B2 TiRu (space group Pm-3m)
functional: mBEEF
DOS within ~0.2 eV of E_F: 0.227 states/eV per atom
mean Fermi velocity ⟨v_F⟩: 6.927 10⁵ m/s

C15 LuNi2
functional: optPBE-vdW
DOS within ~0.2 eV of E_F: 0.658 states/eV per atom

ordered Ge1.5Si1.5C (space group Pmm2)
functional: PBEsol
DOS within ~0.2 eV of E_F: 0.071 states/eV per atom

Mn2Rh3Sb (space group P-3m1)
functional: mBEEF
DOS within ~0.2 eV of E_F: 0.283 states/eV per atom
electron spin polarization in an energy window around E_F: 69.06 %
maximum site-projected spin moment: 4.039 μ_B